r²SCAN gives V_O with added H near the a-SiO2/a-InGaZnO4 interface (model 2) (5.7 Å into the amorphous SiO2 from interface 1) (remark: one site in one model; not checked against measurements) a binding energy (positive if bound) relative to interstitial H 5.0 Å into the amorphous SiO2 (Fermi level at the CBM of amorphous InGaZnO4) of -0.03 eV.